Calculated properties

crystal & space group & case & functional & remark & result & measured \\
\hline
PtCr & #51 & -3% (001) biaxial strain, out-of-plane dimension fixed & DFT (r2SCAN) & - & density of states within about 0.4 eV of the Fermi level 0.942 states/eV per atom; largest spin moment on one atom 2.853 μB; energy relative to the unstrained cell 33.99 meV/atom; mean in-plane stress, positive in tension -13.60 GPa & unstrained PtCr (P4/mmm): ordered moment = 2.2 μB (for Cr, neutron diffraction) \\
Zn$_{12}$W & #204 & - & BLYP & - & density of states within about 0.4 eV of the Fermi level 0.289 states/eV per atom & - \\
In$_{2}$Co & #70 & external pressure of 5 GPa & DFT-PBEsol & - & density of states within about 0.4 eV of the Fermi level 0.902 states/eV per atom & - \\
CuLaSb$_{2}$O$_{7}$Cl & #123 & external pressure of 12 GPa & revTPSS & - & density of states within about 0.4 eV of the Fermi level 0.143 states/eV per atom; spin polarisation near the Fermi level -35.19 %; largest spin moment on one atom 0.637 μB & - \\
NiCo$_{4}$WSi$_{9}$ & #160 & - & TM & - & density of states within about 0.4 eV of the Fermi level 0.325 states/eV per atom & - \\
GaZr$_{4}$B & #124 & external pressure of 10 GPa & AM05 & - & density of states within about 0.4 eV of the Fermi level 0.994 states/eV per atom & - \\
Mn3Co2Ni7 & Pmmm & - & DFT-PBEsol & - & density of states within about 0.4 eV of the Fermi level 1.309 states/eV per atom; spin polarisation near the Fermi level 18.58 %; largest spin moment on one atom 2.819 μB & - \\
MoWPt4Si6 & Pm & -3% biaxial strain in the (001) plane & DFT (r2SCAN) & - & density of states within about 0.4 eV of the Fermi level 0.206 states/eV per atom; energy relative to the unstrained cell 36.26 meV/atom; mean in-plane stress, positive in tension -13.38 GPa & - \\
MnO$_{4}$ & #10 & (010)-layered antiferromagnetic order & rev-vdW-DF2 & - & density of states within about 0.4 eV of the Fermi level 0.633 states/eV per atom; largest spin moment on one atom 1.304 μB; energy relative to the ferromagnetic start 3.58 meV per Mn atom & - \\
MoNbSe$_{4}$ & #164 & -3% strain along [11-20], no Poisson relaxation & r2SCAN+D3(BJ) & - & density of states within about 0.4 eV of the Fermi level 0.385 states/eV per atom; energy relative to the unstrained cell 11.14 meV/atom; uniaxial stress, positive in tension -5.526 GPa & - \\
VNiAs & Pnma & +1% uniaxial strain along [100] & hybrid DFT (HSE06) & - & density of states within about 0.4 eV of the Fermi level 0.293 states/eV per atom; energy relative to the unstrained cell 0.936 meV/atom; uniaxial stress, positive in tension 2.256 GPa & - \\
orthorhombic AuCu$_{2}$GaTe$_{4}$ & Fmm2, No. 42 & - & DFT (r2SCAN) & - & density of states within about 0.4 eV of the Fermi level 0.519 states/eV per atom & - \\
In4CuO7 & C2/m & at 8 GPa & hybrid DFT (HSE06) & - & density of states within about 0.4 eV of the Fermi level 0.046 states/eV per atom & - \\
AlCoPt & #62 & - & DFT (r2SCAN) & - & density of states within about 0.4 eV of the Fermi level 0.496 states/eV per atom; spin polarisation near the Fermi level -49.10 %; largest spin moment on one atom 1.798 μB & - \\
Zr2AlO5 & Cmcm & - & DFT (r2SCAN) & - & density of states within about 0.4 eV of the Fermi level 0.225 states/eV per atom & - \\
ordered Hf$_{0.5}$Zr$_{0.5}$Pt$_{6}$In & #139 & - & rMS-RPBEl & - & density of states within about 0.4 eV of the Fermi level 0.470 states/eV per atom & - \\
CsNiO2 & Cmcm & spins alternating (001) planes & DFT-PBEsol & - & density of states within about 0.4 eV of the Fermi level 0.652 states/eV per atom; largest spin moment on one atom 0.000 μB; energy relative to the ferromagnetic start 41.90 meV per Ni atom & - \\
NbWC2 & Pmm2 & +1% uniaxial strain along [100] & BEEF-vdW & - & density of states within about 0.4 eV of the Fermi level 0.535 states/eV per atom & - \\
MoTaS$_{2}$Te$_{2}$ & #156 & - & r2SCAN+rVV10 & - & density of states within about 0.4 eV of the Fermi level 0.484 states/eV per atom & - \\
NiCu$_{3}$Ru$_{2}$W$_{2}$ & #69 & - & hybrid DFT (HSE06) & - & density of states within about 0.4 eV of the Fermi level 0.503 states/eV per atom & - \\
CdSn$_{2}$S$_{3}$ & #65 & atomic ordering with Cmmm symmetry & DFT (r2SCAN) & - & density of states within about 0.4 eV of the Fermi level 0.115 states/eV per atom; energy relative to the I4/mmm order 17.98 meV/atom & - \\
Ru$_{4}$Zr$_{2}$TiGe$_{2}$Si$_{2}$ & #71 & - & r2SCAN-L & - & density of states within about 0.4 eV of the Fermi level 0.664 states/eV per atom & - \\
Ir4SiGe & Pmn21 & +3.6% shear strain between [100] and [001] & hybrid DFT (HSE06) & - & density of states within about 0.4 eV of the Fermi level 0.345 states/eV per atom; energy relative to the unstrained cell 6.769 meV/atom; shear stress 4.402 GPa & - \\
AlRu$_{4}$Nb$_{2}$Ti & #166 & ordered R-3m structure with 100% unlike-atom pairs & hybrid DFT (HSE06) & - & density of states within about 0.4 eV of the Fermi level 0.288 states/eV per atom & - \\
GaFe$_{2}$AgTe$_{4}$ & #39 & - & DFT (r2SCAN) & not the ground state & density of states within about 0.4 eV of the Fermi level 0.442 states/eV per atom; spin polarisation near the Fermi level -54.82 %; largest spin moment on one atom 3.296 μB & - \\
WHfO$_{4}$ & #109 & using the IrWO$_{4}$ cell parameters & DFT-PBEsol & - & density of states within about 0.4 eV of the Fermi level 0.354 states/eV per atom & - \\
GaRu$_{3}$Ge$_{2}$ & #187 & - & DFT (r2SCAN) & - & density of states within about 0.4 eV of the Fermi level 1.142 states/eV per atom; energy relative to the P6/mmm order with 60% unlike pairs 88.23 meV/atom & - \\
UAu2Sn & R-3m & - & BEEF-vdW & - & density of states within about 0.4 eV of the Fermi level 1.283 states/eV per atom; largest spin moment on one atom 2.451 μB & - \\
Pt$_{8}$Sc$_{2}$As & #123 & - & DFT (LDA) & - & density of states within about 0.4 eV of the Fermi level 0.410 states/eV per atom & - \\
CoNiSi$_{4}$ & #166 & - & DFT (r2SCAN) & - & density of states within about 0.4 eV of the Fermi level 0.179 states/eV per atom & - \\
Si & Pm-3m & started as R-3m & DFT (r2SCAN) & - & density of states within about 0.4 eV of the Fermi level 0.417 states/eV per atom & - \\
Ga3B4N6As & R3m & - & OFR2 & - & density of states within about 0.4 eV of the Fermi level 0.039 states/eV per atom & - \\